Calculated properties

| formula | symmetry | system | functional | remark | result |
|---|---|---|---|---|---|
| Pb<sub>3</sub>S<sub>2</sub>Se | I4/mmm | +0.8% biaxial strain in the (001) plane | PBE | - | orientationally averaged effective hole mass (harmonic average) 0.154 m0; strain energy per atom 1.299 meV/atom; average in-plane stress (σ<sub>xx</sub> + σ<sub>yy</sub>)/2 (tensile > 0) 0.980 GPa |
| KYF<sub>4</sub> (potassium yttrium tetrafluoride) | R-3m | - | WC | doubtful | orientationally averaged effective hole mass (harmonic average) 4.333 m0 |
| ZnSnO<sub>2</sub> | Imma | - | LDA | doubtful | orientationally averaged effective hole mass (harmonic average) 1.025 m0 |
| Sr<sub>2</sub>TiZrO<sub>6</sub> | P4/mmm | - | PBEsol | doubtful | orientationally averaged effective hole mass (harmonic average) 1.259 m0 |